DFT results

At the ωB97M-V//ωB97X-D3(BJ) level, the gas-phase ion-pair formation e⁻ + AsH(OMe) → AsH⁻ + OCH3⁺ (rearranged) + e⁻ (remark: not checked against measurements) shows a thermochemical threshold at 0 K of 8.89 eV.